CaCu6In6 (Immm)
functional: r2SCAN
states at the Fermi level per eV per atom of its element (Ca 3d): 0.48
states at the Fermi level per eV per atom of its element (Cu 3d): 0.088
states at the Fermi level per eV per atom of its element (In 5s): 0.057
states at the Fermi level per eV per atom of its element (In 5p): 0.33